When the elementary step AlH(CH3)2I* + * → AlH(CH3)2* + I* on Al3Ti(110) with Al termination is calculated with rev-vdW-DF2 (remark: the path may not begin at the reactant's pose), the d_TS(Al-I), breaking bond is 3.20 Å, the magnitude of the TS imaginary frequency with the slab atoms held fixed is 25 cm⁻¹, the Q_ads^TS (Bader, net) is -1.65 e and the ΔZPE‡ (forward) is -0.03 eV.
When AlClI* ⟶ AlCl* + I* at the Al-terminated (110) facet of γ-phase TiAl is calculated with rev-vdW-DF2, the d_TS(Al-I), breaking bond is 3.15 Å, the magnitude of the TS imaginary frequency with the slab atoms held fixed is 36 cm⁻¹, the Q_ads^TS (Bader, net) is -0.86 e and the ΔZPE‡ (forward) is -0.01 eV.
We ran rev-vdW-DF2 on the surface reaction AlI_ad → Al_ad + I_ad on the Al termination of Al3Ta(110) (remark: the saddle has no imaginary mode on a rigid slab) and found that its d_TS(Al-I), breaking bond is 2.70 Å, its Q_ads^TS (Bader, net) is -0.28 e and its ΔZPE‡ (forward) is -0.02 eV.
We ran rev-vdW-DF2 on the reaction AlI* → Al* + I* on Al/Ni-terminated NiAl(110) and found that its d_TS(Al-I), breaking bond is 2.98 Å, its magnitude of the TS imaginary frequency with the slab atoms held fixed is 29 cm⁻¹, its Q_ads^TS (Bader, net) is 0.32 e and its ΔZPE‡ (forward) is -0.02 eV.
When the reaction Al(N(CH3)2)I* → Al(N(CH3)2)* + I* on Al-terminated θ-CuAl2(001) is calculated with rev-vdW-DF2 (remark: the surface itself rearranges), the d_TS(Al-I), breaking bond is 4.11 Å, the magnitude of the TS imaginary frequency with the slab atoms held fixed is 25 cm⁻¹ and the ΔZPE‡ (forward) is -0.02 eV.